First-principles data

We ran r2SCAN on Th3P4-type Gd3S4 and found that its DOS within ~0.4 eV of E_F is 1.562 states/eV per atom, its spin polarization near the Fermi level is -59.57 % and its maximum local spin moment is 6.773 Bohr magnetons.
When Y2Al3Si2 in C2/m is calculated with r²SCAN+SOC, the DOS within ~0.4 eV of E_F is 0.272 states/eV per atom.
When palladium incorporated on the silver sublattice (14-fold site) in Cu4Ag8La in No. 12 (on 1 of 16 sublattice sites) is calculated with vdW-DF-C09, the DOS within ~0.4 eV of E_F is 0.346 states/eV per atom.
We ran r²SCAN+SOC on β-Mn-type Al2Mo3C and found that its DOS within ~0.4 eV of E_F is 0.627 states/eV per atom.
When Ag substituting for Ni in SrNi2Zn3 in P6/mmm (1 in 12) is calculated with r2SCAN, the DOS within ~0.4 eV of E_F is 0.486 states/eV per atom.
When neutral interstitial nitrogen in TiZrCSe in No. 187 (32-atom host supercell) is calculated with rSCAN, the DOS within ~0.4 eV of E_F is 0.304 states/eV per atom.
We ran PBEsol on cadmium incorporated on the indium sublattice in AlInAg2Pd2Zr2 in No. 115 (on 1 of 4 sublattice sites) and found that its DOS within ~0.4 eV of E_F is 0.461 states/eV per atom.
We ran vdW-DF-C09 on MoNbTaZrS8 in No. 25 (remark: doubtful: a missing or small moment may come from starting with too little spin, or none) and found that its DOS within ~0.4 eV of E_F is 0.527 states/eV per atom and its maximum local spin moment is 0.001 Bohr magnetons.
We ran PBEsol on zinc incorporated on the germanium sublattice in Cu5Ge in No. 155 (on 1 of 4 sublattice sites) and found that its DOS within ~0.4 eV of E_F is 0.286 states/eV per atom.
We ran r2SCAN on sulfur incorporated on the phosphorus sublattice (next to 3 B) in InBP2 in No. 160 (25% S substitution) and found that its DOS within ~0.4 eV of E_F is 0.215 states/eV per atom.
We ran rMS-RPBEl on Nb3Ta5C2N2 in No. 156 and found that its DOS within ~0.4 eV of E_F is 0.371 states/eV per atom.
When GaMg2Y3 in No. 12 is calculated with LDA, the DOS within ~0.4 eV of E_F is 0.870 states/eV per atom.
When neutral interstitial hydrogen in InNiRhMg in No. 216 (32-atom host supercell) is calculated with HISS (remark: doubtful), the DOS within ~0.4 eV of E_F is 0.311 states/eV per atom.
When a neutral gold vacancy in Cu2AuPt9 in No. 123 (48-atom host supercell) is calculated with r2SCAN, the DOS within ~0.4 eV of E_F is 0.839 states/eV per atom.
When neutral interstitial hydrogen in Al9TaTi2 in No. 69 (36-atom host supercell) is calculated with r2SCAN, the DOS within ~0.4 eV of E_F is 0.295 states/eV per atom.
When a neutral gold vacancy in Zn4Cu2AuNi in No. 166 (32-atom host supercell) is calculated with HSE06, the DOS within ~0.4 eV of E_F is 0.227 states/eV per atom.
We ran r2SCAN on mercury incorporated on the zinc sublattice in Al2ZnBa2 in No. 12 (on 1 of 7 sublattice sites) and found that its DOS within ~0.4 eV of E_F is 0.710 states/eV per atom.
We ran LDA on a neutral platinum vacancy in GaPtV6 in No. 200 (32-atom host supercell) and found that its DOS within ~0.4 eV of E_F is 1.300 states/eV per atom.
We ran PBEsol on Ga3Y5Ge in No. 8 and found that its DOS within ~0.4 eV of E_F is 0.735 states/eV per atom and its formation energy referenced to the C2/m phases of Y5Ga4 and Y5Ge4 is -7.250 meV/atom.
When arsenic incorporated on the tin sublattice in Sn2CuPd9 in No. 123 (on 1 of 4 sublattice sites) is calculated with r2SCAN, the DOS within ~0.4 eV of E_F is 0.758 states/eV per atom.
We ran rVV10 on Hf4C2SbTe in No. 187 and found that its DOS within ~0.4 eV of E_F is 0.346 states/eV per atom.
When Zr5Ti3N8 in Cmm2 is calculated with r²SCAN+D3(BJ)-ATM, the DOS within ~0.4 eV of E_F is 0.374 states/eV per atom.
When neutral interstitial hydrogen in CuSr2Si in No. 160 (28-atom host supercell) is calculated with r²SCAN+SOC, the DOS within ~0.4 eV of E_F is 0.550 states/eV per atom.
We ran MN12-SX on aluminum incorporated on the silicon sublattice (next to 6 Si) in ordered Ge0.125Si0.875 in No. 166 (on 1 of 28 sublattice sites) and found that its DOS within ~0.4 eV of E_F is 0.411 states/eV per atom.
When Rh3CuAl4 in Pmmm is calculated with PBEsol, the DOS within ~0.4 eV of E_F is 0.361 states/eV per atom.
We ran LDA on Al4CuMo in No. 123 and found that its DOS within ~0.4 eV of E_F is 0.489 states/eV per atom.
When a neutral Rh vacancy (10-fold site) in CuRh2Sn2 in Pmma (30-atom cell) is calculated with PBEsol, the DOS within ~0.4 eV of E_F is 0.474 states/eV per atom.
We ran HSE06 on Sn4Hf5 in No. 193 and found that its DOS within ~0.4 eV of E_F is 0.401 states/eV per atom.
We ran r²SCAN+SOC on germanium incorporated on the tin sublattice (site 2 of 3) in Sn4Zn3AgCa2 in No. 21 (on 1 of 12 sublattice sites) and found that its DOS within ~0.4 eV of E_F is 0.237 states/eV per atom.
We ran r2SCAN on a neutral palladium vacancy in Zn5PdMg2 in No. 139 (32-atom host supercell) and found that its DOS within ~0.4 eV of E_F is 0.300 states/eV per atom.
When lithium incorporated on the copper sublattice in CoFeCuGe2 in No. 51 (25% Li substitution) is calculated with HSE06, the DOS within ~0.4 eV of E_F is 0.282 states/eV per atom.
We ran optB86b-vdW on PdPt2Si4 in No. 166 and found that its DOS within ~0.4 eV of E_F is 0.322 states/eV per atom.